DFT results

1. CaPtZn3 in Cmcm: DFT-r2SCAN lattice constant a 5.846 Å, unit-cell edge length b 11.02 Å, lattice constant c 5.768 Å, crystallographic density D_x 7.712 g/cm³, mean nearest-neighbor separation 2.634 Å, minimum interatomic distance 2.469 Å
2. Hf3TiMo8 in P-4m2: DFT-r2SCAN atomic volume 18 Å³/atom
3. Ta5Al3 in Fmmm, Sn_{Ta} defect (14-fold site), site fraction 1/20: DFT-r2SCAN density of states N(E) averaged over approximately E_F ± 0.4 eV 0.429 states/eV per atom
4. spinel GeCu2O4, Ir_{Cu} defect, site fraction 1/8: r2SCAN+rVV10 net μ_spin per cell 0.000 Bohr magnetons, maximum local spin moment 0.686 Bohr magnetons
5. L13 Pt3Cu, neutral V_{Cu} defect, 32-atom supercell: OFR2 density of states N(E) averaged over approximately E_F ± 0.4 eV 1.014 states/eV per atom
6. L21 Co2MnGa, Ti_{Co} defect, site fraction 1/16: DFT-PBEsol substitution energy E_sub 0.4 eV
7. Sc5GeS4 in I4/m: DFT-r2SCAN ΔE_f -1.9 eV/atom
8. MgZnSi2O6 in C2/c, (0 0 1) facet, t_film = 7.4 Å: DFT-PBEsol specific surface energy 1.4 J m-2